First-principles data

We ran r2SCAN+rVV10 on S1 Sb1 Sc3 in C2/c, #15 and found that its mean atomic volume is 21.6 Å³/atom.
We ran hybrid DFT (HSE06) on Lu2 S2 Se1 in Immm, #71 and found that its theoretical direct gap E_g^dir is 3.23 eV and its theoretical energy gap including spin-orbit interaction is 2.54 eV.
When KZnP in P63/mmc is calculated with hybrid DFT (HSE06), the theoretical E_gap is 1.67 eV.
We ran r2SCAN+U on Ni2 O4 Si1 (100) in Pnma, #62 and found that its VBM depth below vacuum is 5.63 eV.